Simulation summary

When interstitial Cl in Ta2N (P-31m) (another low site, Cl next to 6 Ta and 1 N, host N displaced off the lattice sites, 2.06 Å from the nearest ideal Ta site) is calculated with r²SCAN, the lowest of the three local vibrational mode energies of Cl (host atoms fixed) is 45 meV, the intermediate ħω of the three localized Cl modes in a rigid host lattice is 45 meV and the ħω_max of the three Cl modes (fixed host) is 48 meV.